DFT results

Mn₅CrO₈ (C2/m)
functional: r2SCAN+U
percent expansion of the a axis for 1% volume expansion: 0.38
axial strain ε_b (%) at a volume strain of 1%: 0.28
percent change in lattice parameter c per 1% change in volume: 0.29

SrWO4 (P4/nbm)
functional: r2SCAN meta-GGA
volume per atom: 14.6 Å^3/atom

ordered Cd₀.₅Zn₀.₅Se (Pmn2₁), at a temperature of 300 K
functional: r2SCAN+rVV10
intragrain lattice thermal conductivity along a for a grain size of 100 nm: 3.2 W m⁻¹ K⁻¹
lattice thermal conductivity κ_L of an individual 100 nm crystallite along the b axis: 2.4 W m⁻¹ K⁻¹
phonon thermal conductivity in the c direction inside one 100 nm grain: 2.5 W m⁻¹ K⁻¹

B1 strontium oxide
functional: r2SCAN meta-GGA
root-mean-square displacement of Sr along one axis at 0 K: 0.039 Å
root-mean-square displacement of O along one axis at 0 K: 0.061 Å

MgBe₂S₃ (Cc), at a temperature of 300 K
functional: r2SCAN meta-GGA
frequency ω at which the normalized cumulative κ_L of 100 nm grains reaches 50%: 115 cm^-1
frequency ω at which the normalized cumulative κ_L of 100 nm grains reaches 90%: 261 cm^-1

PdGeS (Pca21)
functional: r2SCAN meta-GGA
calculated bandgap energy: 0.27 eV

Mo2TeSe3 (P-6m2), at 600 K
functional: r2SCAN+rVV10
lattice thermal conductivity along the a axis: 19 W m⁻¹ K⁻¹
lattice contribution to the b-axis thermal conductivity: 19 W m⁻¹ K⁻¹
κ_L,c: 0.61 W m⁻¹ K⁻¹

AuInSnSe3 (Cmcm)
functional: r2SCAN and r2SCAN+rVV10
ion-clamped dielectric constant: 13.9
refraction index: 3.73
birefringence: 0.296
below-gap reflectance: 0.333
high-frequency polarizability α_∞: 29.1 Å³ per formula unit
highest polar LO phonon frequency: 231 cm^-1